Computed values

We ran RPBE//rev-vdW-DF2 on the elementary step CH2C(CH2)OH* + * → CH2C(CH)OH* + H* on Ir(111) and found that its activation barrier from the adsorbed reactant is 0.63 eV.
When the reaction 1/2 Cl2(g) → Cl(surface) on initially bare Ru(0001), after adsorbing 15.9 Cl per nm² (0.76 nm² cell) is calculated with RPBE//r2SCAN+rVV10 (remark: r2SCAN+rVV10 missed its lab check; a rebuilt layer, which a real surface needn't reach), the mean reaction energy (from zero up to this coverage) is -0.88 eV and the mean reaction energy (from 11.9 per nm² up to this coverage) is 0.05 eV.
When the reaction Ge-S + H2O → Ge-OH + H-S of one molecule with one Ge-S bond in amorphous GeS2 (at one 2.15 Å bond picked for a low transition state, with the attacked Ge bonded to 3 S, and the leaving S to 2 Ge at an angle of 105° to the bond) is calculated with r2SCAN+rVV10 (remark: not checked against measurements; a learned potential made the glass), the energy of the molecule beside the bond before it reacts (relative to the free gas and the empty glass) is -1.44 eV.
When B(Mg) in MgAl2O4 spinel is calculated with r²SCAN (remark: this charge state isn't settled), the distance from the B atom to its nearest neighbour, O (charge 0) is 1.54 Å and the displacement of the B atom from the lattice site (charge 0) is 0.92 Å.
When a single layer of NbOI2-type NbOCl2 (at +4% strain along the metal-oxygen chain axis with the other axis held, in a form with no polar shift, on the polar form's lattice) is calculated with LDA (remark: not checked against measurements), the energy relative to the polar form is 215.34 meV per 8-atom cell.
When a C atom (in C4H10AlO4; bonded to 3 H and O) of the adsorbed product of the step O-AlMe(OiPr)* + O3 → O-Al(OiPr)(OOOMe)* (earlier: AlMe2(OiPr) monomer binds at O-H and loses Me as CH4) on α-cristobalite SiO2(101) surface with 4.9 single silanol groups per nm² (θ = 0.61 nm⁻²) is calculated with r2SCAN+rVV10 (remark: the product may have lower forms), the bond length C-H is 1.09 Å, the bond length C-O is 1.42 Å and the height above the adsorbate-free surface's top heavy atom is 2.9 Å.
We ran HSE06 + one-dimensional multiphonon theory on interstitial Rh in wurtzite GaN (P63mc) (net spin 1 μB at charge +2 and 2 μB at charge +1) (remark: from an extrapolated curve; other routes probably dominate; depends on where the coupling is taken; such values missed their lab check badly, and real capture can be far faster) and found that its direct multiphonon capture cross-section at 300 K (electron capture at charge +2) is 1.1e-16 cm², its direct multiphonon capture cross-section at 150 K (electron capture at charge +2) is 5.6e-17 cm², its direct multiphonon capture cross-section at 450 K (electron capture at charge +2) is 2.5e-16 cm², its direct multiphonon capture coefficient at 300 K (electron capture at charge +2) is 3e-09 cm³/s and its activation energy of the capture cross-section near 300 K (electron capture at charge +2) is 0.04 eV.
When an O atom (bonded to 2 In and 1 Ga; 3.49 Å from the defect) at interstitial H (charge -1; as H on metal; nearest metals In at 1.7 Å, In at 3.1 Å, In at 3.2 Å, Ga at 3.4 Å and Ga at 3.5 Å) in a-In–Ga–Zn–O with cation ratio In:Ga:Zn = 2:2:1 is calculated with r²SCAN (remark: not checked against measurements; a learned potential made the glass; usually not the lowest form at this charge; includes a lasting rearrangement of the glass; without the cell's charged background, about 0.2 eV higher per unit of positive charge; with the core hole its sign may differ), the initial-state O 1s binding-energy shift (relative to its element's mean in the defect-free film) is -0.10 eV and the initial-state O 1s binding-energy shift (relative to the same atom without the defect) is -0.10 eV.
When a Zn atom (bonded to 4 O; 3.05 Å from the defect) at interstitial H (charge +1; as a hydroxyl; nearest metals Zn at 2.3 Å, In at 2.7 Å, In at 2.7 Å, In at 2.8 Å and Zn at 3.0 Å) in amorphous InGaZnO4 generated with a cooling rate of 3 K/ps is calculated with HSE06 on r2SCAN geometries (remark: such values missed their lab check; a learned potential made the glass), the quadrupole coupling C_Q of ⁶⁷Zn is 28.9 MHz.
When the first transition state in the aqueous cleavage of the Si-O bond of Si(OH)3-OPO(OH)2 (a cluster model of phosphosilicate glass) by HF (3 further explicit waters, etchant at 1 mol/L, associative path; at this point: Si-F forms and H transfer) is calculated with B3LYP-D4/C-PCM, the Si-O distance (bond to the leaving group) is 1.668 Å, the magnitude of the imaginary frequency is 192 cm-1, the Si-F distance (forming bond) is 2.128 Å and the angle between the forming bond and the bond to the leaving group is 84 degrees.
We ran r2SCAN+rVV10 on the etch step (*Si)2(*SiH)GeH + HCl(g) → (*Si)(*SiH)GeHCl + *SiH (HCl breaking the Ge-Si back bond) on Si0.5Ge0.5(100)-(2×1), with one H on each dimer atom (at a site where one Ge atom starts bonded to H at 1.54, Si at 2.40, Si at 2.41, Si at 2.44 Å, 1.22 nm² cell) (remark: one random arrangement of the alloy; other bonds change too) and found that its zero-point correction to the activation barrier (from the adsorbed state) is -0.02 eV, its zero-point correction to the transition-state energy (relative to the separated reactants) is 0.01 eV and its zero-point correction to the reaction energy (from the separated reactants to the product) is 0.01 eV.
When a Ga atom (bonded to 4 O at 1.85 to 1.92 Å) in a-In–Ga–Zn–O with cation ratio In:Ga:Zn = 1:1:2 (pristine structure from quench run 3) is calculated with HSE06 on r2SCAN geometries (remark: such values missed their lab check; a learned potential made the glass), the quadrupole coupling C_Q of ⁷¹Ga is 18.0 MHz.
We ran DD-PBE0 on HSE06 geometries on interstitial As in diamond cubic Si (Fd-3m) (charge 0, spin 1/2, about Cs symmetry, nucleus: Si with 1 As at 2.27 Å and 3 Si at 2.28 to 2.37 Å, 2.27 Å from the atom with the most spin) (remark: the isotropic part lacks core polarization) and found that its isotropic ²⁹Si hyperfine coupling a is 2.18 MHz and its axial ²⁹Si hyperfine coupling b (A∥ = a + 2b) is -9.96 MHz.
We ran PBE0-D3(BJ)/SMD//B3LYP-D4 on the aqueous cleavage of the Ge-Cl bond of Ge(OH)3-Cl by HF (3 further explicit waters, etchant at 1 mol/L, associative path) (remark: this method missed its lab check; in ωB97M-V/SMD it lies below a neighboring minimum, so is no barrier from that side) and found that its Gibbs energy of the third transition state relative to the separated reactants (Ge-Cl breaks and H transfer, 25 °C) is 17.2 kJ/mol.
We ran ωB97M-V//ωB97X-D3(BJ) on the gas-phase dissociation ZrOF2 → ZrOF + F (remark: not checked against measurements) and found that its bond dissociation energy at 0 K is 6.57 eV.
We ran r2SCAN-D4/SMD//B3LYP-D4 on the aqueous reaction H3PO4 + Si(OH)3(N(SiH3)2) → Si(OH)3(OP(O)(OH)2) + SiH3(NHSiH3) (undissociated molecules at 1 mol/L in pure water, no explicit solvent) (remark: checked against only a few measurements) and found that its Gibbs energy of reaction at 25 °C is -34.7 kJ/mol.
When the Σ59 [1-10](553) STGB in FCC Au is calculated with GGA-PBEsol (remark: the same calculation in r2SCAN missed its lab check), the grain boundary energy is 0.483 J/m².
We ran scalar-relativistic CCSD(T) on the Ru + Te system (two neutral atoms in free space) (lowest-lying state found, classical elastic scattering, repulsive part of the interaction, vs. relative kinetic energy) (remark: not checked against measurements) and found that its momentum-transfer cross section (at 100 eV) is 5.39 Å².
We ran scalar-relativistic ωB97M-V on the Si + Cd system (two neutral atoms in free space) (lowest-lying state found, classical elastic scattering, repulsive part of the interaction, vs. relative kinetic energy) (remark: not checked against measurements) and found that its momentum-transfer cross section (at 100 eV) is 3.77 Å², its momentum-transfer cross section (at 300 eV) is 2.33 Å², its momentum-transfer cross section (at 1000 eV) is 1.18 Å² and its momentum-transfer cross section (at 3000 eV) is 0.567 Å².
When gaseous AlMePh (name: methyl(phenyl)aluminium) is calculated with PBE0-D3(BJ)//ωB97X-D3(BJ) (remark: not checked against measurements), the vertical ionization energy is 6.99 eV, the adiabatic ionization energy is 6.11 eV, the vertical electron affinity is 0.66 eV, the adiabatic electron affinity is 1.01 eV and the anion vertical detachment energy is 1.30 eV.
We ran transition-state theory on HSE06-D3(BJ)//r2SCAN+rVV10 on the etch step (*N)2SiF2 + COF2(g) → (*N)SiF3 + *N(COF) (COF2 breaking the Si-N back bond; once the site has reacted with 1 HF) on a-Si3N4 with coverages of 4.3 nm⁻² for F and 4.3 nm⁻² for NH (Si site with initial bond lengths Si-F 1.58, 1.58 Å and Si-N 1.72, 1.74 Å, breaking the 1.72 Å bond, 1.16 nm² cell) (remark: r2SCAN+rVV10 missed its lab check on barriers; its edge-sharing tetrahedra may be unusually reactive; one patch of a glass that a learned potential made; one site of one small amorphous model; the surface is metastable, as it has a lower form) and found that its log10 of the rate of crossing the barrier in s⁻¹ (from the gas at 1 Torr, per free site, 25 °C) is -12.9, its log10 of the rate of crossing the barrier in s⁻¹ (from the gas at 1 Torr, per free site, 250 °C) is -7.4, its log10 of the rate of crossing the barrier in s⁻¹ (from the gas at 1 Torr, per free site, 600 °C) is -4.3, its log10 of the rate constant of crossing the barrier in s⁻¹ (from the adsorbed state, 25 °C) is -8.0, its log10 of the rate constant of crossing the barrier in s⁻¹ (from the adsorbed state, 250 °C) is -0.1 and its log10 of the rate constant of crossing the barrier in s⁻¹ (from the adsorbed state, 600 °C) is 4.1.
When Zr on Cu's site next to a vacancy of Cu in Cu (Fm-3m) (in the lowest form on its migration path) is calculated with RPBE (remark: the same calculation in PBEsol missed its lab check), the lowest principal value of the elastic dipole (positive if it expands the crystal) is 1.0 eV, the middle principal value of the elastic dipole (positive if it expands the crystal) is 6.2 eV and the highest principal value of the elastic dipole (positive if it expands the crystal) is 7.0 eV.
We ran scalar-relativistic Hartree-Fock on the La + Lu system (two neutral atoms in free space) (collision: head-on, energy: CM frame, electronic state: lowest found) (remark: not checked against measurements) and found that its distance of closest approach (at 1 eV) is 2.429 Å, its distance of closest approach (at 3 eV) is 2.218 Å, its distance of closest approach (at 10 eV) is 1.901 Å, its distance of closest approach (at 30 eV) is 1.596 Å, its distance of closest approach (at 100 eV) is 1.274 Å and its distance of closest approach (at 300 eV) is 1.005 Å.
When the reaction [C4H9S]* + Ru(tmm)(CO)3 → [C4H9S]Ru(tmm)(CO)2* + CO (Ru(tmm)(CO)3 = tricarbonyl(trimethylenemethane)ruthenium) at a full inhibitor layer of butanethiol (bound by BuSH → C4H9S* + ½ H2; 5.6 per nm²) on pristine (100) surface of TiN (1.78 nm² supercell) is calculated with r2SCAN+rVV10 (remark: not checked against measurements; from a constrained structure, not a true saddle; its electronic state is in doubt; the reference layer relaxed to a lower form), the activation barrier (from the adsorbed state) is 5.07 eV.
We ran r2SCAN+rVV10//rev-vdW-DF2 on the conversion of MoNI* and H* to MoN* and HI* on the mixed Mo–N termination of β-Mo2N(001) (remark: this method puts whole depositions too far uphill) and found that its reaction energy (each species adsorbed separately) is 2.71 eV.
When Te replacing Hf at the I2 fault, (0001) plane, in Hf (P6_3/mmc, No. 194) is calculated with RPBE on r2SCAN geometries (remark: not checked against measurements), the segregation energy (on the site nearest the fault plane, negative if bound) is -0.555 eV.
When an O atom (bonded to 2 In and 2 Zn at 1.93 to 2.33 Å) in a-In–Ga–Zn–O with cation ratio In:Ga:Zn = 2:1:1 (pristine structure from quench run 1) is calculated with r²SCAN (remark: such values missed their lab check; a learned potential made the glass; the sign means little, as η is near 1), the quadrupole coupling C_Q of ¹⁷O is 2.19 MHz and the field-gradient asymmetry η is 0.90.
When Co(Hf) in monoclinic HfO2 (P2_1/c, No. 14) (spin state with total moment 3 μB for defect charge +2 and 2 μB for defect charge +1, metastable form of the defect at charge +1) is calculated with HSE (remark: the same atoms are lower as another defect; the spin is unsure; a real capture probably passes through an excited state; the host also self-traps holes; such barriers missed their lab check, and real ones can be far lower), the classical capture barrier from the configuration-coordinate curves (hole capture at charge +1) is 0.09 eV.
When polar orthorhombic (Pca21) ZrO2 with Ti on 6.25% of the cation sites (εxx = εyy = +1% referred to the polar phase's (001) plane, this phase's own lowest-energy orientation, one SQS realization, Zr30Ti2O64) is calculated with r²SCAN (remark: not checked against measurements), the shortest edge of the pseudocubic cell is 5.034 Å, the middle edge of the pseudocubic cell is 5.103 Å and the longest edge of the pseudocubic cell is 5.341 Å.
When the gas-phase dissociation MoO2(acac)2⁺ → MoO(acac)2 + O⁺ (acac: acetylacetonato) is calculated with ωB97M-V//ωB97X-D3(BJ) (remark: not checked against measurements; far from the other functionals), the dissociation energy at 0 K is 10.67 eV.
When an O atom (bonded to 1 Ga and 3 Zn; 3.16 Å from the defect) at interstitial H (charge +1; as a hydroxyl; nearest metals Zn at 2.5 Å, Zn at 2.5 Å, Zn at 2.5 Å, Zn at 2.9 Å and Ga at 2.9 Å) in amorphous gallium zinc oxide with an atomic Ga:Zn ratio of 1:2 is calculated with r²SCAN (remark: such values missed their lab check; a learned potential made the glass), the quadrupole coupling C_Q of ¹⁷O is 2.16 MHz and the field-gradient asymmetry η is 0.82.
We ran r2SCAN+rVV10//rev-vdW-DF2 on NH2(ads) on Mo(321) (surface cell area 1.11 nm²) and found that its mean formation energy per adsorbate (0.9 per nm², against NH3(g) and H2(g)) is -1.87 eV, its mean formation energy per adsorbate (3.6 per nm², against NH3(g) and H2(g)) is -1.78 eV, its mean formation energy per adsorbate (5.4 per nm², against NH3(g) and H2(g)) is -1.64 eV, its mean formation energy per adsorbate (7.2 per nm², against NH3(g) and H2(g)) is -1.51 eV, its mean formation energy per adsorbate (9.0 per nm², against NH3(g) and H2(g)) is -1.36 eV and its mean formation energy per adsorbate (10.8 per nm², against NH3(g) and H2(g)) is -1.19 eV.